Computed values

tetragonal ZnRh2Y [P4/mmm] was studied in r2SCAN meta-GGA, where its hyperbolic bandwidth equals 0.00 eV and its mean imaginary dielectric constant ε₂ due to interband transitions at wavelengths of 800 to 2500 nm equals 17.
Mg2PtBi [P4/mmm] was studied in r2SCAN meta-GGA, where its hyperbolic bandwidth equals 0.00 eV and its mean imaginary dielectric constant ε₂ due to interband transitions at wavelengths of 800 to 2500 nm equals 39.